Simulation summary

compound & symmetry & method & remark & highest-frequency Γ mode without LO–TO splitting [cm⁻¹] \\
\hline
orthorhombic Ca₂HfOS₃ & Immm & AM05 & without LO-TO splitting & 539 \\